Simulation summary

VZrHfTe<sub>6</sub> (Cm, #8), magnetic moments reversed on every other (110) plane; rVV10; density of states within about 0.4 eV of the Fermi level: 0.558 states/eV per atom; largest spin moment on one atom: 1.625 μB
1T-TiS2 (P-3m1), -2% uniaxial strain along [0001]; HSE06+D3(BJ); calculated smallest direct gap: 1.123 eV
C<sub>3</sub>H<sub>6</sub>N<sub>8</sub> (P-1, #2), +1% (001) biaxial strain; HISS; electron effective mass: 3.65 m_e
FeTe (Fm-3m, #225); WC (remark: not the ground state); density of states within about 0.2 eV of the Fermi level: 2.259 states/eV per atom; mean Fermi velocity: 2.149 10⁵ m/s; spin polarisation near the Fermi level: -76.80 %; largest spin moment on one atom: 2.533 μB [observed: FeTe (P4/nmm): ordered moment = 2 μB (for Fe)]